Q: What does PET-OMAD-S+D3(BJ) (machine-learned potential) give for YAsS4 [P-1]?
A: The K0 is 28 GPa.

Q: What does DFT (r2SCAN) give for a (001)-oriented surface of WCr [Imma] (8.5 Å film)?
A: The mean nearest-neighbor separation is 2.538 Å, the separation of the film's two opposite outermost atomic planes is 6.316 Å and the minimum distance between any two atoms is 2.486 Å.

Task: estimate the DFT (r2SCAN) result for BaGe7As3P9 [P1].
Answer: density 4.244 g/cm³, mean nearest-neighbor separation 2.346 Å, cell parameter a 8.046 Å, b-axis lattice constant 8.062 Å, lattice parameter c 8.082 Å and avg. distance from P to its 3 NNs 2.334 Å

Task: estimate the DFT (r2SCAN) result for Rb2PdSSe [Cm].
Answer: avg. distance from Rb to its 11 NNs 3.568 Å

Task: estimate the DFT (LDA) result for the (001) surface of SrRhAs [P213] (6.5 Å film) (remark: doubtful: it includes the strain energy of another functional's geometry).
Answer: specific surface energy 1.13 J/m2

Task: estimate the DFT (r2SCAN) result for InGa2AlO6 [C2/c].
Answer: calculated direct gap Eg,dir 2.788 eV

Task: estimate the DFT (LDA) result for a Ga-on-Pt substitution (GaPt) in Pt2Cu3 [P42/m] (1 in 12) (remark: doubtful: it includes the strain energy of another functional's geometry).
Answer: substitutional energy -0.98 eV

Q: What does DFT (LDA) give for a (11-20)-oriented surface of InSn2Te3 [P-3m1] (6.6 Å film)?
A: The work function is 4.68 eV.